Simulation summary

| crystal | symmetry | theory | result |
|---|---|---|---|
| tetragonal Zn2GeS4 | I-42m, #121 | DD-RSH-CAM with spin-orbit coupling | calculated band gap 4.3 eV |
| hexagonal tantalum tungsten selenide (TaWSe4) | P-6m2, #187 | rev-vdW-DF2 | volume 21 Å³ per atom |